DFT-r2SCAN predicts that iron at an interstitial site in monoclinic Ti8C3N2 [No. 12] has an Eb of one added Fe atom of -3.45 eV, a ΔV on adding one Fe atom of 11.9 Å³ and a M_tot(host cell + one Fe atom) − M_tot(host cell) of 0.00 Bohr magnetons. DFT-r2SCAN predicts that iron at an interstitial site in tetragonal Hf2TiN3 (hafnium titanium nitride) [No. 139] has an Eb of one added Fe atom of -4.84 eV, a ΔV on adding one Fe atom of 13.1 Å³ and a M_tot(host cell + one Fe atom) − M_tot(host cell) of 0.33 Bohr magnetons. DFT-r2SCAN gives interstitial Fe in monoclinic Ga2S3 [Cc] (remark: may include the filling of a band) an Eb of one added Fe atom of -1.92 eV.